Calculated properties

formula, case, theory, remark, molecular desorption activation energy from the local Arrhenius slope at 250 °C [eV], "log₁₀ of the Arrhenius prefactor for desorption of the intact molecule, in s⁻¹, at 250 °C", log10 k_des (k_des in s⁻¹) for desorption of the intact molecule at 150 °C, log10 k_des (k_des in s⁻¹) for desorption of the intact molecule at 250 °C
amorphous SiO2 with 4.1 OH per nm², "(1-ethyl-1,4-cyclohexadiene)(ethylbenzene)ruthenium adsorbed on a full inhibitor layer of acetic acid (bound by AcOH + OH* → C2H3O2* + H2O; 3.4 per nm²), 1.45 nm² cell", transition-state theory on r²SCAN+rVV10, not checked against measurements; one patch of a glass that a learned potential made; the slab has a lower form; with estimated vibrations, 0.71, 19.1, 10.6, 12.3